According to r²SCAN, the recoil ejection of TiO from the surface of TiN(100), initially bare, with N swapped for 2 O at 11.2 nm⁻² (TiO kicked as a unit along the outward surface normal, shared ligands included, bound by 4 Ti-O and 2 O-Ti bonds, Ti 0.44 Å below the topmost atom, 0.71 nm² supercell, T = 0 K) has a mean length of its Ti-O bonds to the surface (before the kick) of 2.09 Å, a mean length of its O-Ti bonds to the surface (before the kick) of 2.19 Å, a Ti-O bond length within the group (before the kick) of 1.84 Å, a total Bader charge of the group (before the kick) of 0.90 e, a Bader charge of the kicked Ti (before the kick) of 2.09 e and a mean Bader charge of the O bonded to it (before the kick) of -1.18 e.